Calculated properties

Formula, Space group, Case, Method, Remark, Conduction-band effective mass [m_0], experimental value
ordered Sn0.25Ge0.25Si0.5O2, #35, -, AM05, -, 0.30, -
MgNi2O3, #164, -, DFT-PBEsol, doubtful: the gap is so narrow that the bands may be inverted, 1.06, -
cubic perovskite YAlO3, Pm-3m, -, DFT-PBEsol, -, 0.45, -
Ba3ZrTi2O9, #35, +0.8% isotropic strain within the (100) plane, DFT-PBEsol, -, 0.63, -
K2CdF2Br2, P4/mmm, -, r²SCAN+D3(BJ), -, 0.44, -
gamma-P3N5, -, "(001)-plane biaxial strain: -3.6%, cell clamped out of plane", rSCAN, -, 1.26, -
t-Te, -, -0.5% isotropic strain within the (0001) plane, DFT-r2SCAN, -, 0.09, unstrained Te (P3121): electron mass 0.08 m_e (density-of-states)
AlNbO4, P-4m2, -, DFT-PBE, doubtful, 0.71, -
Ca4IBr7, Cm, -, AM05, -, 0.80, -
ordered W0.25Mo0.75S2, #8, -, vdW-DF-C09, doubtful, 0.61, -
Zn4HfSiO8, #82, -, DFT-PBEsol, -, 0.33, -
Sr2HfTiO6, Pmm2, +1.5% biaxial strain in the (010) plane, DFT-r2SCAN, -, 1.79, -